{"compound": "oxygen interstitial in an asymmetric Σ27 CSL boundary of fcc iridium, misorientation angle 35.4°, boundary planes (1 -4 1)/(-11 -4 5)", "system": "ML-potential energy ranking 2 of 123 (1 = lowest energy), solute loading 1.06 atoms per nm²", "method": "LAK + Landauer transport", "remark": "the same calculation in r2SCAN missed its lab check on pure metals' clean boundaries; the solute changed the boundary's structure", "segregation-induced change in GB specific resistance [fΩ m²]": 0.032, "AR [fΩ m²]": 0.681, "mean electron reflectivity seen from the (1 -4 1) grain [%]": 58.1, "mean electron reflectivity seen from the (-11 -4 5) grain [%]": 57.3, "conductance per area from the Landauer formula [×10¹⁵ S/m²]": 0.8474}
{"compound": "C solute at the Σ19(116)[1-10] symmetric tilt GB in bcc W", "system": "interstitial solute, 1.62×10¹⁴ atoms/cm²", "method": "PBEsol + Landauer transport", "remark": "the same calculation in r2SCAN missed its lab check on pure metals' clean boundaries; the functionals differ widely on the added resistance; may not be converged", "segregation-induced change in GB specific resistance [fΩ m²]": -0.11, "AR [fΩ m²]": 1.07, "1 − T̄ (T̄ = mean electron transmission probability) [%]": 50.7, "conductance per area from the Landauer formula [×10¹⁵ S/m²]": 0.4734}